Computed values

cubic RhNi3(111) (space group Pm-3m), 8.2 Å thick / HSEsol (remark: doubtful: the run may have ended in a false, metastable or unconverged electronic or spin state) / work function 4.40 eV
tetragonal VMn5Ga4 (space group P4/mmm) / PBEsol+DMFT / maximum long-time d-shell magnetic moment in the paramagnetic phase 2.490 μ_B / largest instantaneous d-shell moment m_inst 2.935 μ_B
cubic WN2 (space group Fd-3m), Nb incorporated on the W sublattice, 1/8 substitution / r2SCAN meta-GGA / lattice parameter a 8.550 Å / average distance from the dopant site to its 4 nearest neighbors 1.918 Å / per-atom volume change ΔV/V0 1.641 %
Ag5Sn2 (space group P-1), Au substituting for Ag (next to 8 Ag and 4 Sn), 1 in 20 / DFT (PBEsol) / ΔE_sub -0.16 eV
tetragonal CrFe5Al4(110) (space group P4/mmm), 8.0 Å thick / DFT (PBEsol) (remark: doubtful) / average nearest-neighbor distance ⟨dNN⟩ 2.413 Å / film thickness (nucleus to nucleus) 6.500 Å / min. internuclear distance 2.272 Å
tetragonal GeP (space group I4mm), (110) surface, 12.5 Å film / r2SCAN+D3(BJ) / γ_surf 0.82 J/m2
orthorhombic BaPbSr2Hf2S8 (space group Amm2) / DFT (PBEsol) (remark: doubtful: the cell and its end members may not have kept one structure) / energy of mixing ΔE_mix (reference states: BaSrHfS4 and PbSrHfS4, both in space group Cmmm) -2.526 meV/atom
BaSi2 (space group P4332), (001) surface, 8.3 Å film / r2SCAN meta-GGA / work function 3.17 eV
monoclinic TaV2N(001) (space group C2/m), 11.2 Å thick / DFT (PBEsol) / net magnetization 0.18 μB/atom
tetragonal Hf4IrAs(101) (space group P4/mcc), 8.4 Å thick / PET-OMat-S (machine-learned potential) / γ_surf 1.59 J/m2
tetragonal Ru2CoNi2Al5(110) (space group P4mm), 4.2 Å thick / r2SCAN meta-GGA / average nearest-neighbor distance ⟨dNN⟩ 2.442 Å / film thickness (nucleus to nucleus) 2.135 Å / min. internuclear distance 2.395 Å
Si5C (space group P2/m), Sb substituting for Si (site 3 of 5), 1 in 20 / r2SCAN meta-GGA / density of states within about 0.4 eV of the Fermi energy 0.102 states/eV per atom